Calculated properties

Compound	Space group	System	Functional	Mean atomic volume [A^3/atom]
ordered Ta₀.₂₅Nb₀.₇₅B	Pm3̄m, no. 221	-0.8% axial strain in the [110] direction	r²SCAN	12.1
Ta4Pt5Pd	P4/mmm	-	PET-OMAD-S (machine-learned potential)	15.7
AlIr₂Cu₂₁	P2/m, no. 10	-	HSE	12.2
IrN₂	P2₁/c, no. 14	-0.5% axial strain in the [010] direction	PET-OMat-S (machine-learned potential)	9.3